Calculated properties

| Crystal | Symmetry | Case | Method | Remark | Result |
|---|---|---|---|---|---|
| perovskite cell of 8 BaTiO₃ units with co-substitution of 4 Ba by La and 4 Ti by Ga | - | one quasi-random cell, stress-free | DFT-PBEsol | not checked against measurements | energy relative to 0.5 perovskite BaTiO3 + 0.5 perovskite LaGaO3 55.4 meV per formula unit |
| amorphous HfO2 on amorphous Al2O3 | - | O vacancy (charge -2; spin moment 2 μB; 5.1 Å into the amorphous HfO2 from the interface; nearest its centre are Hf at 1.9 Å, Hf at 2.2 Å and Hf at 2.2 Å) in a stack | PBEsol on HSE06 geometries | atoms' shifts narrowly missed their lab check; one small model of the interface; includes a wider rearrangement of the stack | initial-state O 1s binding-energy shift caused by the defect (one atom 3.3 Å from the defect's centre) -0.48 eV; initial-state O 1s binding-energy shift caused by the defect (one atom 3.6 Å from the defect's centre) -0.31 eV; initial-state Hf 4f binding-energy shift caused by the defect (mean over 2 atoms 3.8 Å from the defect's centre) -0.12 eV |
| aqueous F⁻ attack on the Si-H bond of Si(SiH₃)F₂-H, a cluster model of silicon, in the presence of NH₄⁺ | - | 3 further explicit waters, etchant at 1 mol/L, its parts already together, associative path | ωB97M-V/SMD//B3LYP-D4 | this method missed its lab check | electronic energy of the reactant complex relative to the separated reactants -32.0 kJ/mol; electronic energy of the first transition state relative to the separated reactants (Si-F forms and Si-O forms) -11.1 kJ/mol; electronic energy of the intermediate relative to the separated reactants (adduct) -47.6 kJ/mol; electronic energy of the second transition state relative to the separated reactants (Si-H breaks and 3 H transfers) 12.3 kJ/mol; electronic energy of the product complex relative to the separated reactants -145.4 kJ/mol |
| amorphous HfO2 with 6.7 F per nm² | - | surface Hf atom (bonded to 3 O, 3 F and H, and to C and Zn of the adsorbate; 2.6 Å below the adsorbate-free surface's top heavy atom) beside intact adsorbed ZnEt2, coverage 0.84 per nm² | PBEsol ΔSCF on r2SCAN+rVV10 geometries | its lab check passed, but had no case like this; one small patch, and a learned potential made the glass; the surface is metastable, as it has a lower form; its calibration, in a metal, may not carry over; a bond of the surface opens; less sure for a transition metal in a compound | core-level Hf 4f7/2 binding energy (from the vacuum level of the adsorbate-free surface, calibrated to one measured line) 22.08 eV |
| Ga-Zn-O in the amorphous phase (Ga:Zn at. ratio 1:1) | - | O atom (bonded to 2 Ga and 1 Zn; 3.06 Å from the defect) at an O vacancy with one H 2.2 Å away (charge -1; as H on metal; the missing O was bonded to 1 Ga and 3 Zn; the metals nearest to the vacant site are Ga at 1.5 Å, Zn at 1.7 Å, Zn at 1.8 Å, Zn at 2.0 Å and Ga at 3.3 Å) | DFT (r2SCAN) | such values missed their lab check; a learned potential made the glass; metals trap two of the electrons | quadrupole coupling C_Q of ¹⁷O 5.18 MHz; field-gradient asymmetry η 0.86 |
| (001)-oriented polar orthorhombic Hf₀.₅Zr₀.₅O₂ (space group Pca2_1) between short-circuited (110)-oriented tungsten electrodes | - | 8 cation planes thick, ordered alloy, bcc W strained to fit the film, abrupt single-domain model, polarization counted from cubic fluorite, with 1/2 O removed and 1/2 F added for each outermost cation at its top interface, at the bottom electrode | PBEsol with a finer k-mesh on r2SCAN+rVV10 geometries | the same calculation in r2SCAN+rVV10 missed its lab check; includes any change in the interface's bonding | change in the electron barrier on polarization switching (pointing away from the electrode minus toward it) -0.43 eV |
| α-Ti | No. 194 | Mn_Ti–Vac_Ti complex, in the lowest form on its migration path | DFT-PBEsol | a rival form or path lies close; this method missed its lab check | lowest principal value of the elastic dipole (positive if it expands the crystal) -11.1 eV; middle principal value of the elastic dipole (positive if it expands the crystal) -9.0 eV; highest principal value of the elastic dipole (positive if it expands the crystal) -7.0 eV |
| ordered In₀.₂₅Al₀.₇₅P | No. 215 | point defect Zr_In, an ordered alloy | hybrid DFT (HSE06) | this method missed its lab check on levels | zero phonon line (hole capture at charge 0) 1.71 eV; relaxation energy (hole capture at charge 0) 0.15 eV; mean phonon energy (hole capture at charge 0) 44 meV; lower bound on the Huang Rhys factor (hole capture at charge 0) 3.3; classical barrier to nonradiative capture (hole capture at charge 0) 4.09 eV; emission peak if radiative (hole capture at charge 0) 1.56 eV |
| NH adsorbed on the Rh(211) surface with 9.4 preadsorbed NH per nm² | - | 1.07 nm² cell | r2SCAN+rVV10//rev-vdW-DF2 | the same calculation in rev-vdW-DF2 missed its lab check on clean surfaces; the slab's lower magnetic state isn't used | formation energy (against NH3(g) and H2(g)) 1.10 eV; change in adsorption energy from the clean surface (positive if weaker) 1.36 eV |
| wurtzite ZnO | No. 186 | point defect Mn_Zn, charge +1, 4 unpaired electrons, no free-carrier scattering, 1e20 defects/cm³, averaged over directions | PBEsol (partly with r2SCAN force constants) + T-matrix and Boltzmann transport | the same calculation in r2SCAN missed its lab check on dopants that give free carriers; the defect's scattering is probably a little low; leaves out scattering by the defect's spin or reorientation; from a small supercell, whose images affect the defect strongly; sensitive to a small gap between the defect's levels | lattice thermal conductivity at 300 K (with only the defect's force-constant change) 34.6 W/(m K) |
| gaseous HfCp | - | name: (cyclopentadienyl)hafnium | binary-encounter-Bethe (BEB) theory on G0W0 levels//ωB97X-D3(BJ) | not checked against measurements | peak total electron-impact ionization cross section 18.9 Å²; electron energy at the peak of the ionization cross section 60 eV |
| a-Si₂N₂O whose surface holds 1.7 NH₂, 3.4 OH and 3.4 NH per nm² | - | surface N atom (bonded to 2 H and Si, and to Hf of the adsorbate; level with the adsorbate-free surface's top heavy atom; one of 2 alike) beside intact adsorbed HfCl4, coverage 0.85 per nm² | r2SCAN+rVV10 | one small patch, and a learned potential made the glass; the surface is metastable, as it has a lower form | bond length N-H 1.02 Å; bond length N-Si 1.77 Å; bond length N-Hf (to the adsorbate) 2.46 Å |
| Y-for-B substitution in a suspended h-BN monolayer | - | - | r2SCAN+rVV10 | depends on the cell's size; a lower bound, as the guest's own compounds aren't counted; not checked against measurements | formation energy when neutral (B-rich, with Y from hcp Y) 2.77 eV; formation energy when neutral (N-rich, with Y from hcp Y) 0.08 eV |
| alpha-SnO | P4/nmm | F on O's site next to interstitial H, charge 0, C2 but nearly C2v symmetry, local vibrational mode: the highest of 3 | DFT (r2SCAN) | - | harmonic wavenumber 1423 cm-1; harmonic wavenumber (D in place of the defect's H) 1011 cm-1 |
| reaction Mo(C6H6)2(g) + Si2H6(g) → MoSi2(s) + C6H6(g) + 3 C2H2(g) + 3 H2(g) | - | - | rev-vdW-DF2 | this method missed its lab check, putting depositions too far uphill | electronic reaction energy 3.75 eV; reaction free energy with each gas at 1 bar (200 °C) 0.02 eV; reaction free energy with each gas at 1 bar (300 °C) -0.68 eV; reaction free energy with each gas at 1 bar (400 °C) -1.38 eV |
| RuSi | Pm-3m | Re migration by the vacancy mechanism, on Si's site, paired with a vacancy of Si | DFT (r2SCAN) | - | Bader charge of Re (at the transition state) 0.05 e; magnetic moment of Re (at the transition state) 0 μB; relaxation volume (at the transition state) 2.2 Å³; shortest Re-Ru distance (at the transition state) 2.39 Å; shortest Re-Si distance (at the transition state) 2.45 Å |